{"formula": "dissociation of adsorbed CH₃C(CH₂)C(C)CH₂ into adsorbed CH₂C(C)C(CH₂)CH₂ and H on Ru(101̄5)", "xc": "RPBE//rev-vdW-DF2", "remark": "not checked against measurements", "reaction energy E_rxn, non-interacting separate adsorbates [eV]": 0.09}
{"formula": "the reaction CH3CHCH2* → CH3CHCH* + H* on Si-terminated hexagonal MoSi2(10-11)", "xc": "RPBE//rev-vdW-DF2", "remark": "not checked against measurements", "reaction energy E_rxn, non-interacting separate adsorbates [eV]": 0.39}